We ran LDA+SOC on InPd (space group Pm-3m) (+0.75% uniaxial strain along [111]) and found that its density of states within about 0.2 eV of the Fermi energy is 0.341 states/eV per atom, its Fermi velocity averaged over the Fermi surface is 10.11 10⁵ m/s, its elastic strain energy is 0.367 meV/atom and its σ_uniaxial (tensile > 0) is 1.074 GPa.
When Ni4V3Nb (space group I4mm) is calculated with PET-OMat-S (machine-learned potential), the bulk modulus K is 188 GPa.
We ran HSE03 on TiTeSe2S2 (space group P-1) and found that its calculated smallest direct gap is 0.358 eV.
When RuY2Si2 (space group P4/mbm) is calculated with r2SCAN, the formation enthalpy is -0.8 eV per atom.
When Cu2InAlS4 (space group I-42m) is calculated with HSE06, the formation enthalpy is -0.8 eV per atom.
When VNbRh6 (space group P4/mmm) is calculated with PET-MAD-S 1.6 (machine-learned potential), the elastic stiffness c44 is 169.3 GPa, the ν (Hill average) is 0.262, the longitudinal wave velocity of the polycrystalline aggregate is 6.050 km/s, the aggregate shear-wave velocity VS is 3.436 km/s and the θD from elastic constants is 472.4 K.
We ran r2SCAN on Ag4Rb2KCsTe4 (space group I4mm) and found that its average volume per atom is 33 Å³/atom.
When CuPt2Rh (space group Pmmm) is calculated with PBEsol, the lowest zone-center optical phonon frequency (negative if imaginary) is 88.92 cm^-1.
When CuAuZr2 (space group P4/mmm) is calculated with PBEsol, the formation enthalpy is -0.3 eV per atom.
We ran HSE06 on InHf2N (space group P6_3/mmc) (+3% biaxial strain in the (11-20) plane) and found that its average volume per atom is 18 Å³/atom.
When Si5Sn (space group P3m1) is calculated with HSE06, the bulk modulus K is 84 GPa.
We ran HSE06+D3(BJ) on AgBrCl (space group P2_1/m) (+1% uniaxial strain along [010]) and found that its density of states within about 0.2 eV of the Fermi energy is 0.539 states/eV per atom, its elastic strain energy is 0.379 meV/atom and its σ_uniaxial (tensile > 0) is 0.416 GPa.